Task: estimate the rev-vdW-DF2 result for I2 adspecies on the Si termination of TaSi₂(101̄2) (remark: this method missed its lab check on binding energies).
Answer: harmonic free energy of adsorption at 10 Pa and 200 °C 0.40 eV, harmonic free energy of adsorption at 10 Pa and 300 °C 0.63 eV and harmonic free energy of adsorption at 10 Pa and 400 °C 0.86 eV

Task: estimate the optB88-vdW//rev-vdW-DF2 result for (CH3)3CNH2 adsorbed on Si-terminated Mo3Si(110) (remark: the same calculation in rev-vdW-DF2 missed its lab check on binding energies).
Answer: harmonic free energy of adsorption at 10 Pa and 200 °C 0.06 eV, harmonic free energy of adsorption at 10 Pa and 300 °C 0.33 eV and harmonic free energy of adsorption at 10 Pa and 400 °C 0.60 eV

Task: estimate the r2SCAN+rVV10//rev-vdW-DF2 result for CH₂CHCHCH₂ adsorbed on the N/Ti termination of TiN(100) (remark: the same calculation in rev-vdW-DF2 missed its lab check on binding energies).
Answer: harmonic free energy of adsorption at 10 Pa and 200 °C -0.22 eV, harmonic free energy of adsorption at 10 Pa and 300 °C 0.05 eV and harmonic free energy of adsorption at 10 Pa and 400 °C 0.33 eV

Task: estimate the optB88-vdW//rev-vdW-DF2 result for SiH₄ adsorbate on Si-terminated RhSi(011) with the MnP structure (lattice axes b < a < c) (remark: the same calculation in rev-vdW-DF2 missed its lab check on binding energies).
Answer: harmonic free energy of adsorption at 10 Pa and 200 °C 0.70 eV, harmonic free energy of adsorption at 10 Pa and 300 °C 0.92 eV and harmonic free energy of adsorption at 10 Pa and 400 °C 1.13 eV

Task: estimate the RPBE//rev-vdW-DF2 result for C₂H₂ on the γ-TiAl(110) surface terminated by Al (remark: the same calculation in rev-vdW-DF2 missed its lab check on binding energies).
Answer: harmonic free energy of adsorption at 10 Pa and 200 °C -0.65 eV, harmonic free energy of adsorption at 10 Pa and 300 °C -0.39 eV and harmonic free energy of adsorption at 10 Pa and 400 °C -0.14 eV

Task: estimate the RPBE//rev-vdW-DF2 result for RuO₂ adsorption on Ru/Si-terminated CsCl-type RuSi(110) (remark: the same calculation in rev-vdW-DF2 missed its lab check on binding energies; the surface itself rearranges).
Answer: harmonic free energy of adsorption at 10 Pa and 200 °C -2.17 eV, harmonic free energy of adsorption at 10 Pa and 300 °C -1.89 eV and harmonic free energy of adsorption at 10 Pa and 400 °C -1.60 eV

Q: What does r2SCAN+rVV10//rev-vdW-DF2 give for CH3F adsorbed on Ir(211) (remark: the same calculation in rev-vdW-DF2 missed its lab check on binding energies)?
A: The harmonic free energy of adsorption at 10 Pa and 200 °C is 0.54 eV, the harmonic free energy of adsorption at 10 Pa and 300 °C is 0.73 eV and the harmonic free energy of adsorption at 10 Pa and 400 °C is 0.93 eV.

Task: estimate the rev-vdW-DF2 result for Pt(111) with adsorbed CH₃CH₂I (remark: this method missed its lab check on binding energies).
Answer: harmonic free energy of adsorption at 10 Pa and 200 °C 0.01 eV, harmonic free energy of adsorption at 10 Pa and 300 °C 0.25 eV and harmonic free energy of adsorption at 10 Pa and 400 °C 0.49 eV

Q: What does optB88-vdW//rev-vdW-DF2 give for HF adsorbed on the Al/Ir termination of IrAl(110) (remark: the same calculation in rev-vdW-DF2 missed its lab check on binding energies)?
A: The harmonic free energy of adsorption at 10 Pa and 200 °C is 0.70 eV, the harmonic free energy of adsorption at 10 Pa and 300 °C is 0.90 eV and the harmonic free energy of adsorption at 10 Pa and 400 °C is 1.10 eV.

Task: estimate the optB88-vdW//rev-vdW-DF2 result for N(CH₃)₃ adspecies on the Al termination of Al₃Ti(110) (remark: the same calculation in rev-vdW-DF2 missed its lab check on binding energies).
Answer: harmonic free energy of adsorption at 10 Pa and 200 °C 0.18 eV, harmonic free energy of adsorption at 10 Pa and 300 °C 0.43 eV and harmonic free energy of adsorption at 10 Pa and 400 °C 0.68 eV

Q: What does rev-vdW-DF2 give for the SiH₂Cl₂ adsorbate on (021)-oriented C49 TiSi₂ terminated by its Si plane (lattice constants a < c < b) (remark: this method missed its lab check on binding energies; some starts fell apart, so it may be short-lived)?
A: The harmonic free energy of adsorption at 10 Pa and 200 °C is 0.83 eV, the harmonic free energy of adsorption at 10 Pa and 300 °C is 1.05 eV and the harmonic free energy of adsorption at 10 Pa and 400 °C is 1.28 eV.

Task: estimate the r2SCAN+rVV10//rev-vdW-DF2 result for Mo((CH3)3CN)2(N(CH3)2)2 adsorbed on Mo/N-terminated β-Mo2N(001) (remark: the same calculation in rev-vdW-DF2 missed its lab check on binding energies).
Answer: harmonic free energy of adsorption at 10 Pa and 200 °C -4.23 eV, harmonic free energy of adsorption at 10 Pa and 300 °C -3.80 eV and harmonic free energy of adsorption at 10 Pa and 400 °C -3.39 eV

Q: What does r2SCAN+rVV10//rev-vdW-DF2 give for cyclo-CH₂CH₂CH₂CHCH adsorbed on the Co/Si-terminated CoSi₂(110) surface (remark: the same calculation in rev-vdW-DF2 missed its lab check on binding energies)?
A: The harmonic free energy of adsorption at 10 Pa and 200 °C is -0.16 eV, the harmonic free energy of adsorption at 10 Pa and 300 °C is 0.12 eV and the harmonic free energy of adsorption at 10 Pa and 400 °C is 0.40 eV.

Task: estimate the r2SCAN+rVV10//rev-vdW-DF2 result for PH₃ adsorbed on the Ni/Si termination of NiSi(111) (remark: the same calculation in rev-vdW-DF2 missed its lab check on binding energies).
Answer: harmonic free energy of adsorption at 10 Pa and 200 °C 0.24 eV, harmonic free energy of adsorption at 10 Pa and 300 °C 0.47 eV and harmonic free energy of adsorption at 10 Pa and 400 °C 0.69 eV

Q: What does RPBE//rev-vdW-DF2 give for Rh(211) with adsorbed CH₃ (remark: the same calculation in rev-vdW-DF2 missed its lab check on binding energies)?
A: The harmonic free energy of adsorption at 10 Pa and 200 °C is -0.69 eV, the harmonic free energy of adsorption at 10 Pa and 300 °C is -0.45 eV and the harmonic free energy of adsorption at 10 Pa and 400 °C is -0.22 eV.

Q: What does rev-vdW-DF2 give for W(110) with adsorbed BH₂Br (remark: this method missed its lab check on binding energies)?
A: The harmonic free energy of adsorption at 10 Pa and 200 °C is -1.79 eV, the harmonic free energy of adsorption at 10 Pa and 300 °C is -1.52 eV and the harmonic free energy of adsorption at 10 Pa and 400 °C is -1.26 eV.